Within LDA, Be2VO3F3 (space group C2) is found to have an εs of 5.2.

Within r2SCAN+rVV10, NaF (space group P42/mcm) is found to have an εs of 4.0. Experimentally, NaF (Fm-3m) has a static permittivity of 5.08 (298 K).

silver iodide (space group P3m1) was studied in r²SCAN, where its εs equals 10.8. In the lab, AgI (phase not stated) shows a static permittivity of 7 (low temperature).

NaCu2NbS4 (space group P-42m) was studied in r2SCAN+rVV10, where its εs equals 5.3.

Within r2SCAN+rVV10, KScTe2 (space group R-3m) is found to have an εs of 13.8.

AgPbBr3 (space group R3c) was studied in r2SCAN+rVV10, where its εs equals 17.3.

NaB5C (space group I4/mmm) was studied in r²SCAN, where its εs equals 8.8.

Within HSE06, alpha-tellurium dioxide (space group P4_12_12) is found to have an εs of 19.3. Experimentally, TeO2 (P41212) has a static permittivity of 23.44 (paratellurite, single crystal, 300 K).